Simulation summary

Within r²SCAN+rVV10, cubic Mg<sub>3</sub>ZnTe<sub>4</sub> [P-43m] is found to have a mean Mg on-site force constant of 83 N/m, a mean Zn on-site force constant of 76 N/m and a mean Te on-site force constant of 101 N/m. Within r²SCAN+U, orthorhombic Cs<sub>2</sub>VO(P<sub>2</sub>O<sub>7</sub>) [Pnma] is found to have a mean Cs on-site force constant of 29 N/m, a mean V on-site force constant of 589 N/m, a mean P on-site force constant of 1012 N/m and a mean O on-site force constant of 347 N/m. TlGdSe2 [R-3m] was studied in r²SCAN+rVV10, where its mean Tl on-site force constant equals 26 N/m, its mean Gd on-site force constant equals 115 N/m and its mean Se on-site force constant equals 79 N/m. monoclinic YCuF<sub>5</sub> [C2/c] was studied in r²SCAN, where its mean Y on-site force constant equals 275 N/m, its mean Cu on-site force constant equals 243 N/m and its mean F on-site force constant equals 112 N/m. orthorhombic CsHo<sub>2</sub>Ag<sub>3</sub>Te<sub>5</sub> [Cmcm] was studied in r²SCAN+rVV10, where its mean Cs on-site force constant equals 31 N/m, its mean Ag on-site force constant equals 46 N/m, its mean Ho on-site force constant equals 83 N/m and its mean Te on-site force constant equals 92 N/m. Within r²SCAN, tetragonal EuRu<sub>2</sub>As<sub>2</sub> [I4/mmm] is found to have a mean Eu on-site force constant of 60 N/m, a mean Ru on-site force constant of 222 N/m and a mean As on-site force constant of 194 N/m. monoclinic SrCl<sub>2</sub>·2H<sub>2</sub>O [C2/c] was studied in r²SCAN+rVV10, where its mean Sr on-site force constant equals 93 N/m, its mean O on-site force constant equals 542 N/m, its mean H on-site force constant equals 259 N/m and its mean Cl on-site force constant equals 54 N/m. Y6CrSi2S14 [P1] was studied in r²SCAN, where its mean Y on-site force constant equals 115 N/m, its mean Cr on-site force constant equals 114 N/m, its mean Si on-site force constant equals 314 N/m and its mean S on-site force constant equals 135 N/m.